DFT results

When Sn on Zr's site in monoclinic ZrO2 (P21/c) (charge -1, spin 1/2, about C1 symmetry, nucleus: Zr with 7 O at 2.07 to 2.27 Å, 3.52 Å from the atom with the most spin) is calculated with DD-PBE0 on HSE06 geometries (remark: this charge is never the stable one), the quadrupole coupling eQVzz/h of ⁹¹Zr is -20.9 MHz and the net spin on the atom (in its Voronoi cell) is 0.014 electrons.